Simulation summary

| Crystal | Space group | Case | Method | D(E) averaged from about 0.2 eV below to about 0.2 eV above EF [states/eV per atom] |
|---|---|---|---|---|
| Ga1 Pd1 Ru1 Zn1 | F4̄3m, no. 216 | (110) surface, 4.2 Å film | r²SCAN+rVV10 | 0.798 |